Computed values

- L12 PdCu3 [Pm-3m], Au substituting for Cu, 16.7% Au: MS-PBEl density of electronic states g(E) within roughly 0.4 eV on either side of the Fermi level 0.355 states/eV per atom
- VTe4 [P4/mcc, No. 124], (100)-oriented surface, 6.4 Å film: DFT (LDA) (remark: doubtful: it includes the strain energy of another functional's geometry) E_surf 0.20 J/m²
- Ga8P2As3Sb3 [Pm, No. 6], neutral v_Ga (site 4 of 8), 32-atom cell, from the pure elements: DFT-r2SCAN (remark: doubtful) ΔEf 2.91 eV
- Rb2LiVO4 [Cmc21, No. 36], neutral Va_O (site 3 of 3), 32-atom cell: DFT-r2SCAN average outward displacement of the defect's nearest neighbors 0.017 Å, displacement d_max of the most displaced host atom 0.257 Å
- CaIrGa3 [I4mm, No. 107]: optB88-vdW density of electronic states g(E) within roughly 0.4 eV on either side of the Fermi level 0.458 states/eV per atom
- SnPtS2Se2 [C2, No. 5], Ga_Sn, 25% Ga: DFT (LDA) calculated electronic gap between occupied and empty levels 0.000 eV
- In2BiSe4 [Imma], P substituting for Se (next to 1 Bi and 3 In), 1 in 16: DFT-PBEsol density of electronic states g(E) within roughly 0.4 eV on either side of the Fermi level 0.214 states/eV per atom
- Y3SeS2 [P-3m1, No. 164]: r2SCAN+SOC density of electronic states g(E) within roughly 0.4 eV on either side of the Fermi level 0.467 states/eV per atom
- TaW2MoSe8 [P-6m2, No. 187], neutral v_Se (site 1 of 4), 36-atom cell, from the pure elements: r2SCAN-L (remark: doubtful: it includes the strain energy of another functional's geometry) ΔEf 2.95 eV
- CrRh2 [P63/mmc], (0001) surface, 19.1 Å film: DFT-r2SCAN workfunction 4.47 eV
- GaAl3AsP2Bi [Cm, No. 8]: vdW-DF2 incompressibility 52 GPa
- Hf4NbC5 [C2/m], neutral Hf vacancy (site 1 of 2), 30-atom cell: DFT-r2SCAN average outward displacement of the defect's nearest neighbors 0.124 Å, displacement d_max of the most displaced host atom 0.128 Å
- CoPd3 [I4/mmm, No. 139], (100)-oriented surface, 7.6 Å film: DFT-HSE06 calculated band gap 0.00 eV
- Zr3V2Ag [P4/mmm]: WC density of electronic states g(E) within roughly 0.4 eV on either side of the Fermi level 1.385 states/eV per atom
- SrCd2Ge2 [I4/mmm, No. 139], Ga_Ge, 1 in 10: DFT-r2SCAN ΔE_sub -0.39 eV
- scheelite-type SrZnF4, (001)-oriented surface, 5.8 Å film: DFT-HSE06 calculated band gap 7.25 eV
- SnSi4C [Imm2, No. 44], neutral v_Si (site 2 of 4), 30-atom cell: DFT-PBEsol density of electronic states g(E) within roughly 0.4 eV on either side of the Fermi level 0.139 states/eV per atom
- Mg2Pt3Si [R-3m, No. 166], neutral Mg_Si, 24-atom cell, from the pure elements: PET-OMat-S (machine-learned potential) ΔEf 0.53 eV
- Ti4FeRh [P4/mmm], (110) surface, 4.2 Å film: DFT-r2SCAN (remark: doubtful) density of electronic states g(E) within roughly 0.2 eV on either side of the Fermi level 1.258 states/eV per atom
- CdZn4Se4Te [C2, No. 5]: DFT-PBEsol cell volume per atom 24.5 Å^3/atom
- CaCuAs [P-6m2, No. 187], neutral v_As, 24-atom cell, from the pure elements: DFT-r2SCAN ΔEf 3.78 eV
- CsCuAs [C2/m, No. 12], (010)-oriented surface, 6.2 Å film: DFT-r2SCAN average nearest-neighbour interatomic distance 2.685 Å, vertical distance between the film's topmost and bottommost nuclei 5.204 Å, minimum interatomic distance 2.254 Å
- Zr2Ta3Ge4 [P21/c, No. 14]: HSE12s density of electronic states g(E) within roughly 0.4 eV on either side of the Fermi level 0.304 states/eV per atom
- Ag9In5 [P3m1, No. 156], Al_In (site 2 of 5), 20% Al: rVV10 density of electronic states g(E) within roughly 0.4 eV on either side of the Fermi level 0.322 states/eV per atom
- AgIn12Bi6 [R-3]: DFT-r2SCAN (remark: doubtful: it includes the strain energy of another functional's geometry) formation energy from the elements 0.09 eV/atom
- RbLiGeF6 [P312, No. 149]: SevenNet-l3i5 (machine-learned potential) (remark: without LO-TO splitting) highest optical phonon frequency at Γ 565 cm^-1
- CaMgPd2Si2 [P-3m1], Au substituting for Pd, 1 in 18: DFT-r2SCAN lattice parameter along the a axis 4.251 Å, lattice constant c 6.983 Å, mean dopant–neighbour distance over the 7 closest atoms 2.728 Å, ΔV_atom/V_atom 0.263 %
- Rh3Ga2Al2 [R-3m, No. 166], (0001)-oriented surface, 13.5 Å film: DFT-r2SCAN E_surf 1.27 J/m²
- CaIr2O6 [P-31m, No. 162], (10-11)-oriented surface, 6.6 Å film: DFT-PBEsol (remark: doubtful) workfunction 5.13 eV
- Ni3GeSe4 [I-42m], neutral Se-on-Ge antisite, 32-atom cell: mBEEF density of electronic states g(E) within roughly 0.4 eV on either side of the Fermi level 0.755 states/eV per atom
- NaSr3RuO6 [R-3c, No. 167], Rh_Ru, 1 in 4: DFT-HSE06 (remark: not the ground state) calculated electronic gap between occupied and empty levels 1.353 eV, total spin magnetic moment of the cell 9 μB, largest atomic spin magnetic moment 2.142 μB
- RuZn6 [Fm-3m], In substituting for Zn, 1 in 24: DFT-PBEsol density of electronic states g(E) within roughly 0.4 eV on either side of the Fermi level 0.367 states/eV per atom